Computed values

Crystal & Symmetry & Case & experiment & Theory & Result \\
\hline
Pr$_{2}$C$_{2}$I & C2/c & - & - & r2SCAN+rVV10 & crystal density 6.21 g cm⁻³; decomposition energy (negative if stable) -61 meV per atom; electronic density of states at the Fermi level N(E$_{F}$) 0.30 per eV per atom \\
GaMg$_{2}$SbN$_{4}$ & Pc & - & - & r2SCAN+rVV10 & crystal density 4.80 g cm⁻³; decomposition energy (negative if stable) 7 meV per atom; cohesive energy per atom 4.21 eV per atom \\
Al16Ti7NbO40 & Fmm2 & - & - & r2SCANh & crystal density 3.84 g cm⁻³; decomposition energy (negative if stable) 39 meV per atom \\
ScY$_{3}$O & Pm$\bar{3}$m & - & - & r2SCAN+rVV10 & crystal density 4.69 g cm⁻³; decomposition energy (negative if stable) 87 meV per atom; cohesive energy per atom 5.24 eV per atom; electronic density of states at the Fermi level N(E$_{F}$) 0.87 per eV per atom \\
ZnPtPr$_{2}$ & Fm$\bar{3}$m & - & - & DFT-r2SCAN & crystal density 9.18 g cm⁻³; decomposition energy (negative if stable) 91 meV per atom; electronic density of states at the Fermi level N(E$_{F}$) 0.71 per eV per atom \\
FeBi$_{2}$O$_{6}$ & P4$_{2}$/mnm & - & - & r2SCAN+rVV10 & crystal density 8.14 g cm⁻³; decomposition energy (negative if stable) 82 meV per atom; cohesive energy per atom 4.20 eV per atom; electronic density of states at the Fermi level N(E$_{F}$) 0.23 per eV per atom \\
Ir$_{2}$LaB$_{2}$C & I4/mmm & - & - & DFT-r2SCAN & crystal density 11.74 g cm⁻³; decomposition energy (negative if stable) 68 meV per atom; cohesive energy per atom 7.00 eV per atom; electronic density of states at the Fermi level N(E$_{F}$) 0.37 per eV per atom \\
YThN2 & P4/mmm & - & - & DFT-r2SCAN & crystal density 8.99 g cm⁻³; decomposition energy (negative if stable) 28 meV per atom; cohesive energy per atom 6.73 eV per atom; electronic density of states at the Fermi level N(E$_{F}$) 0.26 per eV per atom \\
BiTa$_{31}$ & Fm$\bar{3}$m & treated as non-magnetic & - & DFT-r2SCAN & crystal density 16.55 g cm⁻³; cohesive energy per atom 7.75 eV per atom; electronic density of states at the Fermi level N(E$_{F}$) 1.094 per eV per atom \\
PdLa$_{2}$BaO$_{5}$ & P4/mbm & - & - & DFT-r2SCAN & crystal density 7.09 g cm⁻³; decomposition energy (negative if stable) -27 meV per atom; cohesive energy per atom 6.03 eV per atom \\
BaGaBO$_{3}$F$_{2}$ & P6$_{3}$/m & - & - & r2SCAN+rVV10 & crystal density 5.18 g cm⁻³; decomposition energy (negative if stable) -17 meV per atom; cohesive energy per atom 5.84 eV per atom \\
n = 2 Ruddlesden–Popper Ti$_{2}$Sr$_{3}$O$_{7}$ & - & - & - & DFT-r2SCAN & crystal density 5.05 g cm⁻³; decomposition energy (negative if stable) -2 meV per atom; cohesive energy per atom 6.28 eV per atom \\
HfFe3 & P3m1 & - & - & DFT-r2SCAN & crystal density 10.30 g cm⁻³; decomposition energy (negative if stable) 21 meV per atom; cohesive energy per atom 5.26 eV per atom; electronic density of states at the Fermi level N(E$_{F}$) 0.46 per eV per atom \\
Al$_{7}$Ca$_{2}$ & R$\bar{3}$m & - & - & DFT (LDA) & crystal density 2.56 g cm⁻³; decomposition energy (negative if stable) 27 meV per atom; electronic density of states at the Fermi level N(E$_{F}$) 0.42 per eV per atom \\
Mn$_{3}$Cu$_{2}$O$_{8}$ & C2/m & - & density 5.23 g/cm³ (monoclinic, single crystal, directly measured density, not X-ray) & r2SCAN+U & crystal density 5.31 g cm⁻³; decomposition energy (negative if stable) 5 meV per atom \\
Ca$_{3}$BO$_{3}$As & P6$_{3}$/mmc & - & - & r2SCAN+rVV10 & crystal density 3.16 g cm⁻³; decomposition energy (negative if stable) -23 meV per atom; cohesive energy per atom 5.73 eV per atom \\
OsHg$_{3}$Mg$_{8}$S$_{12}$ & P1 & - & - & DFT-r2SCAN & crystal density 4.11 g cm⁻³; decomposition energy (negative if stable) 193 meV per atom; cohesive energy per atom 3.47 eV per atom \\
SmCu2Ga2 & I4/mmm & - & - & DFT-r2SCAN & crystal density 7.99 g cm⁻³; decomposition energy (negative if stable) 9 meV per atom; electronic density of states at the Fermi level N(E$_{F}$) 0.46 per eV per atom \\
SnIn$_{4}$Se$_{4}$ & Pa$\bar{3}$ & - & - & r2SCAN+rVV10 & crystal density 5.70 g cm⁻³; decomposition energy (negative if stable) -17 meV per atom; cohesive energy per atom 3.36 eV per atom \\
Mg$_{32}$Si$_{15}$C & Im$\bar{3}$m & - & - & r2SCANh & crystal density 2.03 g cm⁻³; decomposition energy (negative if stable) 35 meV per atom \\
Cu$_{16}$PdNi$_{47}$ & I4/mmm & - & - & DFT-r2SCAN & crystal density 9.35 g cm⁻³; decomposition energy (negative if stable) 61 meV per atom; cohesive energy per atom 4.40 eV per atom; electronic density of states at the Fermi level N(E$_{F}$) 0.81 per eV per atom \\
rhombohedral BiAlO3 & R3c & - & density 8.201 g/cm³ (perovskite, from unit-cell volume) & r2SCAN+rVV10 & crystal density 8.59 g cm⁻³; decomposition energy (negative if stable) 29 meV per atom; cohesive energy per atom 5.29 eV per atom \\
LaNiSn & Pnma & - & - & DFT-PBEsol & crystal density 8.14 g cm⁻³; decomposition energy (negative if stable) -18 meV per atom; electronic density of states at the Fermi level N(E$_{F}$) 0.67 per eV per atom \\
Zr$_{2}$Hf$_{4}$N$_{5}$ & C2/m & - & - & DFT-r2SCAN & crystal density 11.41 g cm⁻³; decomposition energy (negative if stable) 45 meV per atom; cohesive energy per atom 7.32 eV per atom; electronic density of states at the Fermi level N(E$_{F}$) 0.38 per eV per atom \\
CsCl-type AlPd & - & - & density 7.812 g/cm³ (cubic, phase stable above 1128 K, X-ray) & DFT-r2SCAN & crystal density 7.80 g cm⁻³; cohesive energy per atom 4.74 eV per atom; electronic density of states at the Fermi level N(E$_{F}$) 0.297 per eV per atom \\
TaCd$_{24}$Hg$_{7}$Te$_{32}$ & P$\bar{4}$2m & - & - & r2SCAN+rVV10 & crystal density 6.25 g cm⁻³; decomposition energy (negative if stable) 52 meV per atom; cohesive energy per atom 2.35 eV per atom; electronic density of states at the Fermi level N(E$_{F}$) 0.08 per eV per atom \\
Sb$_{4}$BO$_{16}$P$_{3}$ & Cm & - & - & vdW-DF-cx & crystal density 4.80 g cm⁻³; decomposition energy (negative if stable) 130 meV per atom \\
Hf$_{6}$CuN$_{4}$ & Cmcm & - & - & DFT-r2SCAN & crystal density 13.33 g cm⁻³; decomposition energy (negative if stable) 11 meV per atom; cohesive energy per atom 7.04 eV per atom; electronic density of states at the Fermi level N(E$_{F}$) 0.25 per eV per atom \\
Fe$_{2}$Zr$_{2}$Ge$_{2}$C & C2/m & - & - & DFT-r2SCAN & crystal density 7.27 g cm⁻³; decomposition energy (negative if stable) 45 meV per atom; cohesive energy per atom 5.68 eV per atom; electronic density of states at the Fermi level N(E$_{F}$) 0.26 per eV per atom \\
Cu2FeO4 & Imma & - & - & r2SCAN+U+rVV10 & crystal density 5.79 g cm⁻³; decomposition energy (negative if stable) 110 meV per atom \\
Ni$_{4}$Nb$_{5}$P$_{4}$ & I4/m & - & - & DFT-r2SCAN & crystal density 7.90 g cm⁻³; decomposition energy (negative if stable) -49 meV per atom; cohesive energy per atom 5.87 eV per atom; electronic density of states at the Fermi level N(E$_{F}$) 0.41 per eV per atom \\
Sr$_{2}$BaO$_{3}$ & P$\bar{3}$m1 & - & - & DFT-r2SCAN & crystal density 5.40 g cm⁻³; decomposition energy (negative if stable) 20 meV per atom; cohesive energy per atom 5.23 eV per atom \\